* rhombohedral ordered VSi0.75Ge0.25 in R3, #146: DFT-LDA (remark: doubtful: it includes the strain energy of another functional's geometry) energy of mixing from VGe and VSi in the P213 structure 6.470 meV/atom